We ran r²SCAN+rVV10 on the (211) facet of In₅Bi₂Te (I4/mcm, #140) and found that its surface energy is 0.4 J/m².
When Ba3Y2O6 (I4/mmm) (carriers: electrons) is calculated with HSE06, the electron mass in HSE06, in the lightest direction is 0.85 mₑ, the assured density-of-states mass of the electrons in HSE06 is 2.26 mₑ, the complexity factor of the electrons in HSE06 is 2.3, the assured complexity factor of the electrons in HSE06 is 2.3, the least vertical distance from the electrons' band to the next, near its edge, in HSE06 is 1.97 eV and the least vertical distance from the electrons' band to the next, near its edge, in HSE06, up to 5 eV is 1.97 eV.
We ran the study of adsorption in HSE06 (starting from r²SCAN's structures) on the (11-2) facet of MgZrAu₄ (C2/m, #12) and found that its adsorption energy of H by HSE06 is -0.26 eV, its adsorption energy of S by HSE06 is -1.43 eV and its adsorption energy of H less that of S by HSE06 is 1.17 eV.
When the (001) facet of SrSnO₂ (Pmmn, #59) is calculated with r²SCAN+rVV10, the semilocal electron affinity is 4.16 eV and the semilocal ionisation energy is 5.49 eV.